According to r2SCAN+rVV10, Rb₂Cu₃Br₈ [P1̄, triclinic] has an electron effective mass of 7.20 electron masses.
At the r2SCAN level, RbLiBiF6 [P-31c] shows an electron effective mass of 9.40 electron masses.
At the r2SCAN+rVV10 level, K₈Br₄Cl₃ [C2/m, monoclinic] shows an electron effective mass of 0.96 electron masses.
According to r2SCAN+U, PbCo(PO4)2 [C2/m] has an electron effective mass of 0.72 electron masses.
At the r2SCAN level, Cu₃ZnF₈ [P1, triclinic] shows an electron effective mass of 22.00 electron masses.
At the r2SCAN level, KNa(O₂)₂ [P2/c, monoclinic] shows an electron effective mass of 16.00 electron masses.
According to r2SCAN, Fr₃BiF₇ [Cm, monoclinic] has an electron effective mass of 6.20 electron masses.
At the r2SCAN level, LaCeH2S2 [P-6m2] shows an electron effective mass of 0.64 electron masses.
At the r2SCAN level, Rb2CaPd3F12 [P-1] shows an electron effective mass of 4.60 electron masses.
According to r2SCAN+U, Ba₂Fe₃O₈ [P1̄, triclinic] has an electron effective mass of 3.40 electron masses.
According to r2SCAN, CaCuPtO₄ [C2/c, monoclinic] has an electron effective mass of 6.00 electron masses.
At the r2SCAN+U level, MgVO₃ [P1̄, triclinic] shows an electron effective mass of 11.00 electron masses.
At the r2SCAN level, Cs₃BiF₇ [Cm, monoclinic] shows an electron effective mass of 9.70 electron masses.
According to r2SCAN+U+rVV10, TlBaFe2Br8 [P1] has an electron effective mass of 29.00 electron masses.
According to r2SCAN+U, AgMo(SO4)2 [C2/m] has an electron effective mass of 3.40 electron masses.
At the r2SCAN level, SnSb3(PO4)4 [Pm] shows an electron effective mass of 6.70 electron masses.
According to r2SCAN, Li2V2SeS3 [P3m1] has an electron effective mass of 2.90 electron masses.
At the r2SCAN+U+rVV10 level, Cu₂MnBr₈ [P1̄, triclinic] shows an electron effective mass of 4.40 electron masses.
According to r2SCAN, NaCu₂(SeO₄)₂(OH)₂ [C2/m, monoclinic] has an electron effective mass of 4.50 electron masses.
At the r2SCAN+rVV10 level, Rb2Hg3UBr6 [C2/m] shows an electron effective mass of 22.00 electron masses.
According to r2SCAN, KLiCuF₆ [C2/m, monoclinic] has an electron effective mass of 3.40 electron masses.
According to r2SCAN, Cs₂KRhOF₅ [I4mm, tetragonal] has an electron effective mass of 9.30 electron masses.
At the r2SCAN level, Ce₂H₄Se [R3̄m, rhombohedral] shows an electron effective mass of 7.40 electron masses.
According to r2SCAN, CaBiF₆ [R3̄, rhombohedral] has an electron effective mass of 23.00 electron masses.